Simulation summary

- BrClLa4N2 (P-6m2, hexagonal): r²SCAN formation energy -1.77 eV/atom